4H-SiC(0001̄) with H on all other sites, reaction Cl* + H* → HCl(g) (recombinative desorption) at two neighbouring top atoms (C-Cl and C-H), lateral cell area of 0.98 nm² | RPBE//r²SCAN+rVV10 (remark: r2SCAN+rVV10 missed its lab check on barriers; its electronic state is in doubt; the saddle may be that of another motion) | ΔE‡: 3.09 eV | reverse activation energy from an intermediate: 0.01 eV
amorphous In-Ga-Zn oxide (In:Ga:Zn = 10:1:1), O atom (bonded to 4 In at 2.17 to 2.36 Å), defect-free, quenched sample 4 | HSE06 on r²SCAN geometries (remark: such values missed their lab check; a learned potential made the glass) | ¹⁷O quadrupolar coupling constant C_Q: 2.57 MHz
biaxially strained H-covered Ge(001)-(2×1), ε = −1.5%, reaction H* + H* → H2(g) (recombinative desorption) with one atom from each of two neighbouring top atoms that aren't dimerised (GeH-H and GeH-H), lateral cell area of 2.48 nm² | rev-vdW-DF2//r²SCAN+rVV10 (remark: not checked against measurements) | energy of reaction to the separated products: -0.12 eV | surface reaction energy excluding product desorption: -0.15 eV | energy needed to release the adsorbed product into the gas phase: 0.02 eV
aqueous acid attack by H₃O⁺ on cluster-modeled GaAs (Ga(OH)₂(H₂O)-AsH₂) with hydrolytic Ga-As bond rupture, 3 additional explicit water molecules, 1 M etchant, hydrolysis | ωB97M-V/C-PCM//B3LYP-D4 (remark: this method missed its lab check; the change with temperature is unreliable; the metal has fewer neighbors than in many solids, so may react far more easily than its film; the metal may hold too few waters; ωB97M-V's barriers on metals are below measured ones) | log₁₀(k_TST/s⁻¹) per bond (80 °C, [etchant] = 1 M): 0.4 | log₁₀(k_TST/s⁻¹) per bond (160 °C, [etchant] = 1 M): 1.3
H–Si(100)(2×1) with one Si–H bond per dimer atom, O atom (in Cl2HMoO; bonded to Mo) of reacted MoO2Cl2 (split into Cl2HMoO (with H from the slab, on Si) and O (on Si)), at a coverage of 0.85/nm² | r²SCAN ΔSCF on r²SCAN+rVV10 geometries (remark: not checked against measurements; other products may be lower; less sure, as electrons probably drifted into a level that the hole pulls down) | O 1s CLS vs. Mo-bonded O in gas-phase MoO₂Cl₂: -2.56 eV | final-state term of ΔBE(O 1s) vs. gas-phase MoO₂Cl₂ (reference O bonded to Mo): -2.51 eV
hexagonal La₂O₃, native O interstitial (Oᵢ), charge -1, spin 1/2, about C2h symmetry, nucleus: O with 4 La at 2.35 to 2.41 Å and 1 O at 2.47 Å, 2.47 Å from the atom with the most spin, mean of 2 alike | HSE06 (remark: this charge is never the stable one) | a_iso(¹⁷O): -21.9 MHz | ¹⁷O anisotropic hfi parameter (A∥ − a)/2: -18.4 MHz | ¹⁷O quadrupole coupling constant: -0.72 MHz | EFG asymmetry parameter η: 0.26 | N↑ − N↓ in the atom's Voronoi cell: 0.105 electrons | atomic s spin population ρs (PAW sphere): 0.004 electrons
P42/nmc-phase ZrO₂ whose cation sites are 9.38% Ni and whose O sites are 4.69% vacant, the vacancies compensating the dopant, unstressed, disorder represented by a single Zr₂₉Ni₃O₆₁ quasirandom cell | r²SCAN+rVV10 (remark: this method missed its lab check) | energy relative to the polar orthorhombic Pca2_1 phase: -38.2 meV per formula unit
non-crystalline In–Ga–Zn oxide with [In]:[Ga]:[Zn] = 1:3:6, Zn atom (with a share of the trapped electrons; neighbours O at 2.02, 2.05 and 2.12 Å; nearest metal Ga at 2.34 Å; 1.62 Å from the defect) at an O vacancy (charge 0; the missing O was bonded to 1 Ga and 2 Zn; nearest metals Ga at 1.5 Å, Zn at 1.6 Å, Zn at 2.6 Å, Ga at 2.9 Å and Zn at 3.7 Å) | HSE06 ΔSCF on r²SCAN geometries (remark: not checked against measurements; a learned potential made the glass; includes a lasting rearrangement of the glass) | Zn 2p core-level binding energy shift relative to the Zn average in the defect-free film: 0.00 eV
gas-phase dissociative electron attachment e⁻ + InHEt2 → InHEt⁻ + C2H5 | ωB97M-V//ωB97X-D3(BJ) (remark: not checked against measurements) | thermochemical threshold at 0 K: 1.19 eV
a single W adatom on W(110), with half a layer of O in threefold hollows (2×1), including any reaction with the surface | r²SCAN+rVV10 (remark: this method missed its lab check; it reacts with the surface, and a lower structure may well be missing) | atomic binding energy to the surface, referenced to the atom in vacuum (positive if bound): 5.82 eV
monoclinic HfO2 (P21/c), N on O's site next to interstitial H, charge -1, spin 1/2, on the O site with 3 Hf at a mean 2.08 Å, about C1 symmetry, nucleus: N with 1 H at 1.03 Å and 3 Hf at 2.10 to 2.17 Å, part of the defect, 2.15 Å from the atom with the most spin | DD-PBE0 on HSE06 geometries (remark: this charge is never the stable one) | a_iso(¹⁴N): -0.14 MHz | axial part b of the ¹⁴N hyperfine interaction (A∥ = a_iso + 2b): -0.13 MHz | CQ(¹⁴N): 2.77 MHz | N↑ − N↓ in the atom's Voronoi cell: 0.005 electrons
CH₃CH(CH₃)NC(CH₃)NC(CH₃)CH₃ adsorbate on the Co/Si-terminated CoSi(100) facet | rev-vdW-DF2 (remark: this method missed its lab check) | adsorption energy ΔE_ads (exothermic negative): -2.72 eV | formation energy relative to CH₄(g), NH₃(g) and H₂(g): 5.18 eV